GdTl<sub>3</sub> in Pm-3m; r2SCAN meta-GGA; maximum local magnetic moment: 7.23 μB; magnetization: 0.00 T; abs(P(E<sub>F</sub>)): 0.00 %; ferromagnetic stabilization energy relative to the lowest competing magnetic order: -9 meV per magnetic atom
CuMnTiS4 in Imma; r2SCAN meta-GGA; maximum local magnetic moment: 3.71 μB; magnetization: 0.37 T; abs(P(E<sub>F</sub>)): 94 %; ferromagnetic stabilization energy relative to the lowest competing magnetic order: 22 meV per magnetic atom
m-Nb<sub>12</sub>O<sub>29</sub>; r2SCAN meta-GGA (remark: the magnetic order is undecided); maximum local magnetic moment: 0.10 μB; magnetization: 0.03 T; abs(P(E<sub>F</sub>)): 57 %; ferromagnetic stabilization energy relative to the lowest competing magnetic order: 7 meV per magnetic atom
ZrCoSn in P-62m; r2SCAN meta-GGA; maximum local magnetic moment: 1.33 μB; magnetization: 0.00 T; abs(P(E<sub>F</sub>)): 0.00 %; ferromagnetic stabilization energy relative to the lowest competing magnetic order: -90 meV per magnetic atom
Ta<sub>2</sub>VSe<sub>6</sub> in P-31m; r²SCAN+rVV10; maximum local magnetic moment: 1.92 μB; magnetization: 0.00 T; abs(P(E<sub>F</sub>)): 0.00 %; ferromagnetic stabilization energy relative to the lowest competing magnetic order: -52 meV per magnetic atom
NiIrB in Fdd2; r2SCAN meta-GGA (remark: the magnetic order is undecided); maximum local magnetic moment: 0.35 μB; magnetization: 0.12 T; abs(P(E<sub>F</sub>)): 30 %; ferromagnetic stabilization energy relative to the lowest competing magnetic order: 1 meV per magnetic atom
Ba3Sc2O7 in I4/mmm; r2SCAN meta-GGA (remark: the magnetic order is undecided); maximum local magnetic moment: 0.38 μB; magnetization: 0.12 T; abs(P(E<sub>F</sub>)): 100 %; ferromagnetic stabilization energy relative to the lowest competing magnetic order: 3 meV per magnetic atom
AlTi2O5 in Cmcm; r²SCANh; maximum local magnetic moment: 0.31 μB; magnetization: 0.00 T; ferromagnetic stabilization energy relative to the lowest competing magnetic order: -2 meV per magnetic atom
black dioptase (CuSiO<sub>3</sub>) in R-3; r²SCAN+U; maximum local magnetic moment: 0.71 μB; magnetization: 0.00 T; ferromagnetic stabilization energy relative to the lowest competing magnetic order: -14 meV per magnetic atom
Gd3Sc5O12 in Ia-3d; r2SCAN meta-GGA (remark: the magnetic order is undecided); maximum local magnetic moment: 6.90 μB; magnetization: 0.00 T; ferromagnetic stabilization energy relative to the lowest competing magnetic order: 0.0 meV per magnetic atom
spinel MgFe<sub>2</sub>O<sub>4</sub>; r²SCAN+U; maximum local magnetic moment: 4.03 μB; magnetization: 0.00 T; ferromagnetic stabilization energy relative to the lowest competing magnetic order: -2 meV per magnetic atom [experimental value: ordered moment 3.89 μB (spinel, for Fe, Fe3+ on tetrahedral A site, 14 mol% Mg on A sites, neutron diffraction), saturation magnetisation 0.145 T (spinel, 293 K)]
Sc<sub>5</sub>Ga<sub>2</sub>Sb<sub>2</sub> in Cmce; r2SCAN meta-GGA (remark: the magnetic order is undecided); maximum local magnetic moment: 0.17 μB; magnetization: 0.05 T; abs(P(E<sub>F</sub>)): 53 %; ferromagnetic stabilization energy relative to the lowest competing magnetic order: 1 meV per magnetic atom